Computed values

| Formula | Functional | Remark | Thermochemical threshold energy at 0 K [eV] |
|---|---|---|---|
| F-loss channel forming NbF⁻ in DEA to gaseous NbF2 | r²SCAN-D4//ωB97X-D3(BJ) | not checked against measurements; a ground state's spin is unsure | 5.88 |
| gas-phase dissociative electron attachment e⁻ + AlCl2(NMe2) → AlCl2 + NMe2⁻ | ωB97M-V//ωB97X-D3(BJ) | not checked against measurements | 3.58 |
| gas-phase DEA channel SnF3(NH2) + e⁻ → SnF3⁻ + NH2 | CCSD(T)//ωB97X-D3(BJ) | not checked against measurements | -0.96 |
| gas-phase dissociative electron attachment e⁻ + WOCl4(NHMe2) → WOCl3(NHMe2) + Cl⁻ | r²SCAN-D4//ωB97X-D3(BJ) | not checked against measurements | -1.00 |